At the RPBE level, W substituting for Ru at the Σ7 (321)[-111] symmetric tilt grain boundary in CsCl-type RuAl (one solute atom per 1.00 nm²) (remark: not checked against measurements) shows a segregation energy at the most stable site, relative to a substitutional site in bulk RuAl (negative = favorable segregation) of -0.57 eV.
According to DFT (r2SCAN), Mo replacing Ru at the coincidence interface of RuAl(110) with O-terminated α-quartz SiO2(0001) (on the most strongly compressed Ru site, 1.26 nm²/solute, 10:6 matched surface cells, rotated 0°, SiO2 strained by 1.1%/-1%) (remark: not checked against measurements; an idealized interface, with no sites tried inside the SiO2; the partner has distorted; may not be fully relaxed; the host has moments that may be an artifact; the interface was relaxed in a higher electronic state) has an E_seg relative to a substitutional site in bulk RuAl (negative if bound) of -0.24 eV.
According to DFT (r2SCAN), substitutional P on Al sites at the RuAl(110)/TiN(111) interface (N-terminated TiN) (substitution at the most open Al site, coverage one solute per 1.64 nm², 13 and 21 surface cells matched, relative rotation 11.3°, TiN strained 1.7% and -1.2%) (remark: not checked against measurements; an idealized interface, with no sites tried inside the TiN) has an E_seg relative to a substitutional site in bulk RuAl (negative if bound) of 0.36 eV.